KNiCoSe2 (C222), double counting: fixed, kelvin: 600 by PBEsol+DMFT at 600 K with a fixed double counting, paramagnetic => E<sub>g</sub> (DMFT, paramagnetic) 0.0 eV, DMFT quasiparticle mass enhancement m*/m<sub>b</sub> 3.1, DMFT Sommerfeld coefficient per mole of formula units 53.3 mJ/(mol K²), largest long-lived local moment along one axis in paramagnetic DMFT 1.5 μ_B, largest unscreened (instantaneous) local moment along one axis within DMFT 1.90 μ_B
Cl3 Mg1 Se1 Ti1 (P3m1, No. 156), u: 7.0, double counting: following, kelvin: 600 by PBEsol+DMFT at 600 K with U = 7 eV, paramagnetic => E<sub>g</sub> (DMFT, paramagnetic) 0.0 eV, DMFT quasiparticle mass enhancement m*/m<sub>b</sub> 2.2, DMFT Sommerfeld coefficient per mole of formula units 27.1 mJ/(mol K²), largest long-lived local moment along one axis in paramagnetic DMFT 0.7 μ_B, largest unscreened (instantaneous) local moment along one axis within DMFT 1.54 μ_B
C3 Cr2 Gd2 (C2/m, No. 12), double counting: fixed, kelvin: 600 by PBEsol+DMFT at 600 K with a fixed double counting, paramagnetic => E<sub>g</sub> (DMFT, paramagnetic) 0.0 eV, DMFT quasiparticle mass enhancement m*/m<sub>b</sub> 1.2, DMFT Sommerfeld coefficient per mole of formula units 14.0 mJ/(mol K²), long-lived local magnetic moment (DMFT) 0.3 μ_B, DMFT instantaneous local magnetic moment 1.90 μ_B
B6 Ba1 Ni12 (R-3m, No. 166) by PBEsol+DMFT at 600 K with a fixed double counting, paramagnetic => E<sub>g</sub> (DMFT, paramagnetic) 0.0 eV, DMFT quasiparticle mass enhancement m*/m<sub>b</sub> 1.3, DMFT Sommerfeld coefficient per mole of formula units 27.4 mJ/(mol K²), largest unscreened (instantaneous) local moment along one axis within DMFT 1.04 μ_B, largest long-lived local moment along one axis in paramagnetic DMFT 0.1 μ_B
SrNi12B6 (R-3m) by PBEsol+DMFT at 600 K with a fixed double counting, paramagnetic => E<sub>g</sub> (DMFT, paramagnetic) 0.0 eV, DMFT quasiparticle mass enhancement m*/m<sub>b</sub> 1.3, DMFT Sommerfeld coefficient per mole of formula units 29.4 mJ/(mol K²), largest unscreened (instantaneous) local moment along one axis within DMFT 1.04 μ_B, largest long-lived local moment along one axis in paramagnetic DMFT 0.1 μ_B
2H-barium cobaltite, u: 12.0, double counting: following, kelvin: 600 by PBEsol+DMFT at 600 K with U = 12 eV, paramagnetic => E<sub>g</sub> (DMFT, paramagnetic) 0.0 eV, largest long-lived local moment along one axis in paramagnetic DMFT 1.0 μ_B, largest unscreened (instantaneous) local moment along one axis within DMFT 1.59 μ_B
CaCr2O4 (Fd-3m), u: 5.6, double counting: following, kelvin: 600 by PBEsol+DMFT at 600 K with U = 5.6 eV, paramagnetic => E<sub>g</sub> (DMFT, paramagnetic) 3.1 eV, largest long-lived local moment along one axis in paramagnetic DMFT 2.9 μ_B, largest unscreened (instantaneous) local moment along one axis within DMFT 3.08 μ_B
Ge1 Mn1 Sc1 (P-62m, No. 189) by PBEsol+DMFT at 600 K with a fixed double counting, paramagnetic => E<sub>g</sub> (DMFT, paramagnetic) 0.0 eV, largest unscreened (instantaneous) local moment along one axis within DMFT 3.33 μ_B, largest long-lived local moment along one axis in paramagnetic DMFT 3.1 μ_B